Crystal & Case & Functional & Remark & Oxygen-17 quadrupolar coupling C_Q [MHz] \\
\hline
amorphous In-Zn oxide (In:Zn = 1:3) & O atom (bonded to 2 In and 2 Zn at 1.96 to 2.20 Å), defect-free, quenched sample 5 & LAK on r²SCAN geometries & such values missed their lab check; a learned potential made the glass; the sign means little, as η is near 1 & 2.27 \\
a-InGaZnO (In:Ga:Zn = 1:2:1) & O atom (bonded to 1 In, 1 Ga and 1 Zn; 3.86 Å from the defect) at interstitial H (charge -1; as H on metal; nearest metals Ga at 1.6 Å, Ga at 2.7 Å, Zn at 2.7 Å, Zn at 3.0 Å and Zn at 3.3 Å) & HSE06 on r²SCAN geometries & such values missed their lab check; a learned potential made the glass; usually not the lowest form at this charge & 5.18 \\